* a Si dangling bond (backed by three O) near the interface of SiO2 on Si(001) (model 4), 3.3 Å into the amorphous SiO2 from interface 1, total charge 0, reaction: Si• + HF → Si-F + H: HISS (remark: one path at one site in one model; the released atom ends up bonded, not free; not checked against measurements) transition-state energy relative to the isolated neutral dangling bond and gas-phase HF 0.93 eV